Simulation summary

Q: What does DFT (r2SCAN) give for La4IrSi (P2_1/m)?
A: The average Bader volume of La is 27.8 Å3, the average Bader volume of Ir is 35.4 Å3 and the average Bader volume of Si is 36.2 Å3.

Q: What does DFT (r2SCAN) give for RbTlOsF6 (P312)?
A: The electron band mass is 49.00 m0.

Task: estimate the DFT (r2SCAN) result for ScMgCuAg (F-43m).
Answer: bulk modulus B 84 GPa

Q: What does DFT (r2SCAN) give for C8H13ClN4O3 (C2)?
A: The non-SOC r2SCAN band gap is 4.69 eV.

Q: What does DFT (r2SCAN) give for Cd2OSe (Pnma)?
A: The density is 6.53 g cm⁻³.

Q: What does r²SCAN+rVV10 give for InTiTe2 (P-3m1)?
A: The 5s orbital population per In atom (occupied states) is 1.8, the occupied In 5s band center relative to the Fermi level is -4.10 eV, the 5p orbital population per In atom (occupied states) is 1.2, the 3d orbital population per Ti atom (occupied states) is 2.9, the occupied Ti 3d band center relative to the Fermi level is -2.04 eV and the 5s orbital population per Te atom (occupied states) is 1.8.

Q: What does r²SCAN+rVV10 give for LaAgBr4 (C2/m)?
A: The conduction-band effective mass along a is 1.6 m0 and the electron effective mass me* along the b direction is 1.7 m0.

Q: What does DFT (r2SCAN) give for V6CS2 (C2/m)?
A: The interband ε2 at 0.5 eV is 113, the interband ε2 at 0.75 eV is 62, the interband ε2 at 1 eV is 45, the interband ε2 at 1.25 eV is 37, the interband ε2 at 1.5 eV is 34 and the interband ε2 at 2 eV is 28.

Task: estimate the DFT (r2SCAN) result for La2VN2 (C2/m).
Answer: ρλ along the worst axis 39.5 ×10⁻¹⁶ Ω m²

Q: What does hybrid DFT (HSE06) give for Ce2NiF10·8H2O (P21/c)?
A: The max. abs. magnetic moment per Ni atom (within atomic spheres) is 1.75 Bohr magnetons.

Task: estimate the DFT (r2SCAN) result for LaY2SnC (P4/mmm).
Answer: unscreened plasma frequency 3.08 eV, Fermi-surface rms average of vF 4.43 ×10⁵ m/s, bulk resistivity × electron mean free path 23.2 ×10⁻¹⁶ Ω m², plasma frequency along the direction where it is lowest 2.91 eV, maximum plasma energy ħω_p 3.16 eV and ρ0λ along the best axis 21.9 ×10⁻¹⁶ Ω m²

Q: What does r²SCAN shifted to the HSE06 gap+SOC give for TlCaBiCl6 (P-31c)?
A: The n∞ is 1.93, the optical dielectric constant is 3.72, the refractive index at 589 nm is 2.01, the optical anisotropy Δn in the long-wavelength limit is 0.020, the optical birefringence at 589 nm is 0.019 and the Abbe number Vd is 14.

Q: What does r²SCAN+rVV10 shifted to the HSE06 gap give for K3Bi2NpS6 (C2/m)?
A: The n∞ is 2.46, the optical dielectric constant is 6.03, the refractive index at 589 nm is 2.63, the optical anisotropy Δn in the long-wavelength limit is 0.183, the optical birefringence at 589 nm is 0.241 and the photon energy hν at the 1 per micron onset of direct absorption is 2.62 eV.

Task: estimate the DFT (r2SCAN) result for CaY3S4 (I4/mmm).
Answer: real part of the dielectric constant at a wavelength of 633 nm -4.9 and dielectric loss factor ε″ at 633 nm wavelength 1.2

Q: What does hybrid DFT (HSE06) give for Mn3Cr2Si3O12 (Ia-3d)?
A: The calculated smallest direct band-gap energy Eg,dir is 4.68 eV.

Q: What does r²SCAN+U give for InPuSn2Br8 (P-1)?
A: The 5s orbital population per Sn atom (occupied states) is 1.9, the barycentre of the filled part of the Sn 5s band referenced to the valence band edge Ev is -5.43 eV, the 5p orbital population per Sn atom (occupied states) is 1.4, the 4p orbital population per Br atom (occupied states) is 5.3 and the barycentre of the filled part of the Br 4p band referenced to the valence band edge Ev is -2.55 eV.